According to PBEsol, ZrNi4Zn2Ge (space group #123) (remark: without LO-TO splitting) has a highest zone-center phonon frequency of 253 cm-1.
At the PBEsol level, a nanosheet of TaSSe (uniaxial strain of +2% parallel to the shortest primitive vector) (remark: without LO-TO splitting) shows a highest zone-center phonon frequency of 360 cm-1.
At the rVV10 level, MgMnSi (space group #129) (remark: without LO-TO splitting) shows a highest zone-center phonon frequency of 361 cm-1.
At the LDA level, a nanosheet of As2Se3 (in-plane strain: +2.4%, biaxial) (remark: without LO-TO splitting) shows a highest zone-center phonon frequency of 255 cm-1.
At the N12 level, LaSb2O4Cl (space group #123) (remark: without LO-TO splitting) shows a highest zone-center phonon frequency of 524 cm-1.
At the PET-OMat-S (machine-learned potential) level, ScBi2AlGaN5 (space group #8) (remark: without LO-TO splitting) shows a highest zone-center phonon frequency of 722 cm-1.
At the PET-OMat-S (machine-learned potential) level, Sm2NiSnO6 (space group P4/mmm) (remark: without LO-TO splitting) shows a highest zone-center phonon frequency of 830 cm-1.
According to Stillinger-Weber (force field), Zn2CdTe3 (space group #36) (remark: without LO-TO splitting) has a highest zone-center phonon frequency of 273 cm-1.
According to PBEsol, Ta5Pb (space group #65) (remark: without LO-TO splitting) has a highest zone-center phonon frequency of 192 cm-1.
At the EAM (force field) level, Mg2FeCu3 (space group #166) (remark: not the ground state; without LO-TO splitting) shows a highest zone-center phonon frequency of 288 cm-1.
At the SevenNet-l3i5 (machine-learned potential) level, BaPrAlO4 (space group #107) (remark: doubtful: it relaxed to a cell whose proportions differ from the given one's by over 8%; without LO-TO splitting) shows a highest zone-center phonon frequency of 613 cm-1.
According to PET-OMAD-S (machine-learned potential), Cs4HClBr2 (space group #10) (remark: without LO-TO splitting) has a highest zone-center phonon frequency of 456 cm-1.